First-principles data

| compound | space group | system | functional | Bader charge of Mo (ground state) [e] | change in the Bader charge of Mo (from the perfect crystal) [e] |
|---|---|---|---|---|---|
| 2H-MoS2 | P63/mmc | O on S's site next to Se on S's site, 2H polytype, at the measured lattice, charge 0, atom: Mo with 1 O at 2.06 Å, 4 S at 2.39 to 2.41 Å and 1 Se at 2.52 Å, 2.1 Å from the defect | r²SCAN | 1.35 | 0.09 |